Task: estimate the DFT-r2SCAN result for the 108 O atoms in amorphous In-Ga oxide (In:Ga = 1:1) (defect-free, quenched sample 6) (remark: such values missed their lab check; a learned potential made the glass).
Answer: avg. ¹⁷O QCC magnitude (C_Q, all sites) 3.92 MHz, average absolute nuclear quadrupole coupling constant (C_Q) of ¹⁷O for the 74 sites with 3-fold metal coordination 4.60 MHz and average absolute nuclear quadrupole coupling constant (C_Q) of ¹⁷O for the 34 sites with 4-fold metal coordination 2.44 MHz

Q: What does HSE06 on r²SCAN geometries give for the 102 O atoms in amorphous indium-zinc oxide (5:1 In:Zn) (pristine structure from quench run 6) (remark: such values missed their lab check; a learned potential made the glass)?
A: The avg. ¹⁷O QCC magnitude (C_Q, all sites) is 3.01 MHz, the average absolute nuclear quadrupole coupling constant (C_Q) of ¹⁷O for the 28 sites with 3-fold metal coordination is 4.31 MHz and the average absolute nuclear quadrupole coupling constant (C_Q) of ¹⁷O for the 74 sites with 4-fold metal coordination is 2.52 MHz.